| crystal | symmetry | method | real part of the dielectric constant at a wavelength of 633 nm | imaginary part of the dielectric function at 633 nm |
|---|---|---|---|---|
| BaSrPt$_{2}$Ga$_{2}$ | No. 164 | r²SCAN | -5.2 | 11 |
| PdIn$_{4}$Ga | No. 141 | r²SCAN | -21 | 33 |